* γ-InSe (R3m): optB88-vdW calculated widest gap in the density of states around EF 0.319 eV, calculated HOMO-LUMO gap 0.319 eV; vs observed: band gap 1.29 eV (γ)
* Ti3AlO6 (R3): SevenNet-0 (machine-learned potential) mean atomic volume 10 Å³ per atom
* argutite (GeO₂), (100) slab, 6.6 Å film: HSE06 calculated band gap 3.9 eV; vs observed: bulk GeO2 (rutile, P42/mnm): band gap 4.68 eV
* ZrSSe (P3m1), two-dimensional crystal, 3 layers: rev-vdW-DF2 (remark: doubtful) electron affinity (EA) 5.4 eV
* ordered In₀.₅Al₀.₅N(112̄0) surface (P3m1), 8.3 Å film: PBE surface energy γ 1.3 J/m²
* HfTiO4 (P21): PBEsol total (electronic + ionic) dielectric constant 26; vs observed: HfTiO4 (Pbcn): static permittivity 33.3 (ceramic, quenched (high) form)
* ZnGeN₂ (R3m), neutral antisite Ge on the Zn sublattice, 28-atom cell: PBE avg. 1NN radial relaxation around the defect (+ outward, − inward) -0.112 Å, maximum host-atom displacement 0.121 Å
* RbYCdAs2 (Cmc21), (010) surface, 15.0 Å film: PBE electron affinity (EA) 3.1 eV